Computed values

We ran DFT-r2SCAN on PdMo₂Ti₃ (#123) and found that its average Bader volume of Ti is 10.4 Å³, its average Bader volume of Mo is 20.8 Å³ and its average Bader volume of Pd is 21.2 Å³.